Simulation summary

## Ni3Fe2Mn(001) surface (P2/m), 6.1 Å thin film
PBEsol results
work function: 5.0 eV